DFT results

Within DFT (r2SCAN), F at a vacancy trap on the Ru sublattice of ruthenium silicide (RuSi) (space group Pm-3m) (F with 3 Si and 1 Ru neighbors) (remark: not checked against measurements) is found to have a binding energy of interstitial fluorine to the vacancy excluding ZPE (positive for attraction) of 2.70 eV and a binding energy Eb between the vacancy and the F interstitial (zero-point vibrations included, positive if binding is favourable) of 2.73 eV.

Within transition-state theory on rev-vdW-DF2//r2SCAN+rVV10, the reaction [C4H9S]* + CoCp2 → C5H5* + [C4H9S]Co(C5H5) (CoCp2 = bis(cyclopentadienyl)cobalt) at a full inhibitor layer of butanethiol (bound by BuSH → C4H9S* + ½ H2; 6.1 per nm²), less one molecule per cell, on bare copper(111) (1.48 nm² surface unit cell, gas-phase pressure of 10 Pa) (remark: not checked against measurements; a lower path may exist; an inhibitor lifts off the surface, over an unknown barrier; an unconfirmed saddle; with estimated vibrations) is found to have a log10(k/s⁻¹) from the adsorbed state at 250 °C of -14.6.

Within ωB97M-V//ωB97X-D3(BJ), the gas-phase electron-impact dissociative ionization SnF2(OH)2 + e⁻ → OH⁺ + SnF2(OH) + 2e⁻ (remark: not checked against measurements) is found to have a 0 K thermochemical threshold energy of 16.63 eV.

Within HSE06+rVV10 on r2SCAN+rVV10 geometries, one Na atom on free-standing monolayer 1H-MoS2 with two S vacancies, one in each face and as close as they can be, at 2% biaxial tension (where it lands, in a periodic sheet of 79 atoms) is found to have an absolute HOMO level on the vacuum scale, atom side of -5.44 eV and an E_LUMO − E_vac (atom side) of -4.23 eV.

Within RPBE on r2SCAN+rVV10 geometries, one Pt atom on suspended single-layer h-BN with a double vacancy (remark: not checked against measurements; assumes that the spin changes freely; leaving the opening costs more) is found to have a permeation barrier across the sheet, referenced to the landing site of 0.34 eV.

gas-phase ScCl3(C2H4) fragmentation yielding ScCl3 and C2H4 was studied in PBE0-D3(BJ)//ωB97X-D3(BJ) (remark: not checked against measurements), where its bond dissociation energy D_0 equals 0.83 eV.

wurtzite ZnO with Mg on 50% of the cation sites ((0001) film at -1% biaxial strain, one quasi-random Zn24Mg24O48 cell) was studied in r2SCAN+rVV10, where its cell volume divided by the number of cation sites equals 23.23 Å^3, its ratio of the c to the a lattice parameter equals 1.615, its average internal parameter u equals 0.3799 and its half the trace of the in-plane stress tensor (tensile positive) equals -2.1 GPa.

the gas-phase reaction HfCp2Cl2 + Si(NH2)4 → Hf(NHSi(NH2)3)CpCl2 + CpH (second reactant: a molecular model of an amino group; surface modeled: silicon nitride) was studied in transition-state theory with Eckart tunneling on PBE0-D3(BJ)//ωB97X-D3(BJ) (remark: not checked against measurements; another of the model's groups binds in the highest saddle, which may lie too low), where its base-10 logarithm of the limiting high-pressure rate constant k∞ in cm³ molecule⁻¹ s⁻¹ at 100 °C equals -24.4, its base-10 logarithm of the limiting high-pressure rate constant k∞ in cm³ molecule⁻¹ s⁻¹ at 200 °C equals -22.8, its base-10 logarithm of the limiting high-pressure rate constant k∞ in cm³ molecule⁻¹ s⁻¹ at 300 °C equals -21.7 and its base-10 logarithm of the limiting high-pressure rate constant k∞ in cm³ molecule⁻¹ s⁻¹ at 400 °C equals -20.9.

The band of the antisymmetric Si-Cl stretch of Cl bonded to Si (2 modes per cell) at the reacting site after the step SiCl2(g) + Cl* → SiCl3* (at a surface Si atom) on Si(110) covered with adsorbed Cl (simulation cell of 1.3 nm²) was studied in r2SCAN+rVV10 (remark: the product may have lower forms), where its min. harmonic freq. in the band equals 570 cm⁻¹ and its highest harmonic normal-mode frequency within the band equals 574 cm⁻¹.

the 180° polarization domain wall on (10-10) in wurtzite-structure GaP (zigzag inversion domain boundary IDB*) was studied in DFT-PBEsol (remark: not checked against measurements), where its activation energy per unit area for moving the entire domain wall one step equals 501.2 mJ/m² and its polarization jump across the domain wall equals 189.0 μC/cm².

An In atom (in C2H6In; bonded to 2 C, and to 2 O of the surface) of the adsorbed product of the step O-H* + InMe3 → O-InMe2* + CH4 on hydroxylated wurtzite ZnO(0001), with 5.6 bridging OH per nm² (coverage 0.92 per nm²) was studied in PBEsol ΔSCF on r2SCAN+rVV10 geometries (remark: its lab check passed, but had no case like this; the slab has an unscreened polarization field; the slab's own field lowers the top's lines by roughly 0.2 eV against the substrate's; its calibration, in a metal, may not carry over; the product may have lower forms), where its In 3d5/2 XPS binding energy referred to the vacuum level of the surface before adsorption and calibrated to a single measured peak equals 447.33 eV.

Within transition-state theory on r2SCAN+rVV10, the etch step (*O)SiF3 + HF(g) + HF(g) → *OH + HF(g) + SiF4(g) (HF breaking the last Si-O back bond, with a second HF as the proton's relay; once the site has reacted with 1 HF) on amorphous SiO2 with 4.1 F per nm² (at the Si that starts bonded to F at 1.56, F at 1.57, F at 1.57 and O at 1.61 Å, whose 1.61 Å bond breaks, 1.45 nm² cell) (remark: this method missed its lab check on barriers; one patch of a glass that a learned potential made; one site of one small amorphous model; the surface is metastable, as it has a lower form) is found to have a log₁₀ of the surface reaction rate constant k (s⁻¹) from the adsorbed state at 25 °C of -0.1, a log₁₀ of the surface reaction rate constant k (s⁻¹) from the adsorbed state at 250 °C of 4.7 and a log₁₀ of the surface reaction rate constant k (s⁻¹) from the adsorbed state at 600 °C of 7.1.